DFT results

crystal	symmetry	system	functional	density of states within about 0.2 eV of the Fermi level [states/eV per atom]
MgHf4In5	P4/mmm	(101) surface, 6.1 Å film	HISS	0.722